Simulation summary

KNa₂Au₃AsP [Cm, monoclinic] (ordered, space group R3m) was studied in GW (G0W0 from r2SCAN), where its calculated Eg equals 0.24 eV.
Within HSE06, In₄MnPd₅ [P4/mmm, tetragonal] (remark: not the ground state) is found to have a calculated Eg of 0.00 eV.
MgBeZn₂Se₄ [Aem2, orthorhombic] was studied in HSE06, where its calculated Eg equals 3.13 eV.
C₈H₄Sb₂ [P2₁/c, monoclinic] was studied in r2SCAN+D3(BJ), where its calculated Eg equals 0.80 eV.
Within HSE06, Fe₃Ga₂Si₄ [Cmcm, orthorhombic] (lattice fixed to that of Fe₃Al₂Si₄) is found to have a calculated Eg of 0.00 eV.
CoAu₂NiIn [P3m1, trigonal] was studied in r²SCAN, where its calculated Eg equals 0.00 eV.
Within r²SCAN, Zr₃PbC [Cmcm, orthorhombic] ((010) plane strained biaxially by +1.6%) is found to have a calculated Eg of 0.00 eV.
CaLaMg4Cu4 [P-1] was studied in HSE06, where its calculated Eg equals 0.00 eV.
Within r2SCAN0, AgScS2O8 [C2/m] is found to have a calculated Eg of 6.29 eV.
C₁₈H₁₆Cl₂N₄O₂Se₂ [P1̄, triclinic] was studied in HSE06+D3, where its calculated Eg equals 3.03 eV.
Zr₆CrSb₂ [P6̄2m, hexagonal] (under uniaxial strain of -0.5% in the [11̄00] direction) was studied in HISS, where its calculated Eg equals 0.00 eV.
Y₆IrO₁₂ [R3̄, rhombohedral] (under uniaxial strain of +3% in the [0001] direction) was studied in optPBE-vdW, where its calculated Eg equals 0.48 eV.
RbCoO₂ [P6₃/mmc, hexagonal] was studied in HSE06, where its calculated Eg equals 3.83 eV.
Within r²SCAN, TiRhPtCu [Pmmm, orthorhombic] is found to have a calculated Eg of 0.00 eV.
Ca₂Ni₂Al [Immm, orthorhombic] was studied in r²SCAN, where its calculated Eg equals 0.00 eV.
Within HSE06+D3(BJ), Hg₃GeO₄ [P1, triclinic] ((100) plane strained biaxially by -1.5%) is found to have a calculated Eg of 2.67 eV.
MgSn2Se3 [Immm] was studied in M06-HF, where its calculated Eg equals 4.12 eV.
Li₃PSe₄ [Pmn2₁, orthorhombic] was studied in LDA, where its calculated Eg equals 1.78 eV.
Within HSE06, Cd2Hg4Se3S3 [P1] (+2% biaxial strain in the (010) plane, other dimensions held) is found to have a calculated Eg of 0.53 eV.
Within r²SCAN, SbAl₇P₂As₆ [Pm, monoclinic] (remark: doubtful: the gap is so narrow that the bands may be crossed or inverted) is found to have a calculated Eg of 0.14 eV.
Within r2SCAN+rVV10, Ta₂WVS₈ [Imm2, orthorhombic] (at 1 gigapascals) is found to have a calculated Eg of 0.00 eV.
Ti2Cr [I4/mmm] (+3% biaxial strain in the (001) plane, other dimensions held) was studied in HSE06, where its calculated Eg equals 0.00 eV.
Within MS-B86bl, Y₂Cr₂C₃ [C2/m, monoclinic] is found to have a calculated Eg of 0.00 eV.
Within PBEsol, LaB2C [R-3m] is found to have a calculated Eg of 0.00 eV.